First-principles data

* Ta3Te4 [C2/m], (100) surface, ending in half a plane of Ta over Te: DFT (r2SCAN) mean tensile surface stress averaged over directions -0.3 N/m
* La3Ni4P4O2(1114) surface [I4/mmm], top layer Ni2P (out of LaNi2P), then P, La (out of LaO2), Ni2P (out of LaNi2P) and P and, on the other side, top layer La (out of LaNi2P), then 2 O (out of LaO2), LaNi2P, P, La (out of LaNi2P) and LaO2: DFT (r2SCAN) mean tensile surface stress averaged over directions 0.3 N/m
* Ba2LaFe3O9 [P-3m1], (01-12) surface, ending in half a plane of O over BaFeO: DFT (r2SCAN) mean tensile surface stress averaged over directions 1.3 N/m